LuPd₂Si₂ (space group I4/mmm, tetragonal), Pt atom occupying a Pd lattice site (Pt_Pd), 1 out of 10; rev-vdW-DF2; density of states within about 0.4 eV of the Fermi level: 0.486 states/eV per atom
Rh₆Mg₄InGa (space group I4/mmm, tetragonal); optB88-vdW; density of states within about 0.4 eV of the Fermi level: 0.462 states/eV per atom
ZrAu₂Al (space group Fm3̄m, cubic), Nb atom occupying a Zr lattice site (Nb_Zr), 1 out of 8; TM; density of states within about 0.4 eV of the Fermi level: 0.441 states/eV per atom
InBi (space group P4/nmm); PBEsol; density of states within about 0.4 eV of the Fermi level: 0.353 states/eV per atom
YNiZn₄ (space group P6̄m2, hexagonal), Cd atom occupying a Zn lattice site (Cd_Zn) (6-fold site), 1 out of 24; r2SCAN; density of states within about 0.4 eV of the Fermi level: 0.512 states/eV per atom
SnTe₂ (space group P6₃mc, hexagonal), Sb atom occupying a Te lattice site (Sb_Te) (site 1 of 2), 1 out of 16; rVV10; density of states within about 0.4 eV of the Fermi level: 0.616 states/eV per atom
Sc4Ru2NiGa (space group R-3m), neutral Sc-on-Ni antisite, 32-atom cell; vdW-DF3-opt1; density of states within about 0.4 eV of the Fermi level: 0.676 states/eV per atom
HfCu2Al (space group P63/mmc), Ge substituting for Al, 1 in 8; LDA; density of states within about 0.4 eV of the Fermi level: 0.358 states/eV per atom
V2WSi3Ge3 (space group C2); r2SCAN; density of states within about 0.4 eV of the Fermi level: 0.410 states/eV per atom; energy of mixing from V2WSi6 and V2WGe6 in the C222 structure: 35.53 meV/atom
Sc₃Si₅ (space group P1, triclinic), neutral vacancy on the Sc sublattice (V_Sc) (8-fold site), supercell of 32 atoms; r2SCAN; density of states within about 0.4 eV of the Fermi level: 0.339 states/eV per atom
ScPdAg (space group I4mm), Co substituting for Pd, 1 in 9; r2SCAN+rVV10; density of states within about 0.4 eV of the Fermi level: 0.511 states/eV per atom; spin polarisation near the Fermi level: -1.21 %; net spin moment of the cell: 1.644 μB; largest spin moment on one atom: 1.877 μB
AgCu₇ (space group Cmmm, orthorhombic), In atom occupying an Ag lattice site (In_Ag), 1 out of 4; r2SCAN+D3(BJ)-ATM; density of states within about 0.4 eV of the Fermi level: 0.287 states/eV per atom
Zr₄IrGa (space group P4/mcc, tetragonal), neutral Ir-on-Ga antisite (Ir_Ga), supercell of 24 atoms; optPBE-vdW; density of states within about 0.4 eV of the Fermi level: 1.245 states/eV per atom
In₄HgTe₃ (space group P2/c, monoclinic), As atom occupying a Te lattice site (As_Te) (site 2 of 3), 1 out of 12; r2SCAN; density of states within about 0.4 eV of the Fermi level: 0.348 states/eV per atom
TiV₂Sn (space group P4₂/mmc, tetragonal), neutral vanadium-on-Ti antisite, supercell of 32 atoms; r2SCAN+D3(BJ)+SOC; density of states within about 0.4 eV of the Fermi level: 1.256 states/eV per atom
Hf2ZrTaSi2 (space group Fmm2), Nb substituting for Hf, 1 in 12; PBEsol; density of states within about 0.4 eV of the Fermi level: 0.455 states/eV per atom
YRhAl₄Ge₂ (space group R3̄m, rhombohedral), neutral vacancy on the Ge sublattice (V_Ge), supercell of 32 atoms; r2SCAN; density of states within about 0.4 eV of the Fermi level: 0.276 states/eV per atom
HfMnIr₂ (space group Fm3̄m, cubic), Ru atom occupying an Ir lattice site (Ru_Ir), 1 out of 16; vdW-DF2; density of states within about 0.4 eV of the Fermi level: 0.424 states/eV per atom; spin polarisation near the Fermi level: 8.51 %; net spin moment of the cell: 38.82 μB; largest spin moment on one atom: 3.736 μB
ScRu₂P₂ (space group I4/mmm, tetragonal); HSE06; density of states within about 0.4 eV of the Fermi level: 0.269 states/eV per atom
MoCrP₄ (space group Cm, monoclinic); r2SCAN+rVV10; density of states within about 0.4 eV of the Fermi level: 0.276 states/eV per atom
Sc₆RuBi₂ (space group P6̄2m, hexagonal); TM; density of states within about 0.4 eV of the Fermi level: 0.975 states/eV per atom
Mg₄Rh₇As₆ (space group Im3̄m, cubic), neutral vacancy on the Rh sublattice (V_Rh) (4-fold site), supercell of 34 atoms; HSE06; density of states within about 0.4 eV of the Fermi level: 0.273 states/eV per atom
Ti₃TaCoAl₅ (space group P4mm, tetragonal); r2SCAN; density of states within about 0.4 eV of the Fermi level: 0.654 states/eV per atom
Hf₃WAl₈ (space group R3m, rhombohedral); TASK; density of states within about 0.4 eV of the Fermi level: 0.418 states/eV per atom
RhNiCu₆ (space group P4/mmm, tetragonal); HSE06; density of states within about 0.4 eV of the Fermi level: 0.398 states/eV per atom
HfTaSn2S8 (space group C2/m); r2SCAN+SOC; density of states within about 0.4 eV of the Fermi level: 0.222 states/eV per atom
MgYScAl (space group F4̄3m, cubic); optB86b-vdW; density of states within about 0.4 eV of the Fermi level: 0.674 states/eV per atom
MgTi5Ni6 (space group C2/m), Sc substituting for Ti (site 2 of 3), 1 in 10; r2SCAN; density of states within about 0.4 eV of the Fermi level: 0.872 states/eV per atom
TiTaNbCo₉ (space group Amm2, orthorhombic), neutral vacancy on the Co sublattice (V_Co) (next to 8 Co, 2 Nb and 2 Ta), supercell of 24 atoms; PBEsol; density of states within about 0.4 eV of the Fermi level: 1.268 states/eV per atom; spin polarisation near the Fermi level: -5.67 %; net spin moment of the cell: 1.513 μB; largest spin moment on one atom: 0.128 μB
Ti2Sn (space group P63/mmc), Pd substituting for Sn, 8.33% Pd; mBEEF; density of states within about 0.4 eV of the Fermi level: 0.954 states/eV per atom
TaMo₂CN₂ (space group P6̄m2, hexagonal), neutral vacancy on the Mo sublattice (V_Mo), supercell of 24 atoms; r2SCAN; density of states within about 0.4 eV of the Fermi level: 0.275 states/eV per atom
ZrRhAs (space group P31m, trigonal), neutral vacancy on the Rh sublattice (V_Rh), supercell of 27 atoms; r2SCAN; density of states within about 0.4 eV of the Fermi level: 0.481 states/eV per atom